Calculated properties

CoIrGaAl [F-43m]
functional: r2SCAN
interband ε2 (3 eV): 11
interband ε2 (5 eV): 6.6

Ge2Sc7Te2 [Imm2, no. 44]
functional: r2SCAN
field gradient Vzz (Ge): -7.69 ×10²¹ V/m²
field gradient's asymmetry (Ge): 0.35
quadrupole coupling size (Ge): 36.4 MHz
highest NQR line (Ge): 6.01 MHz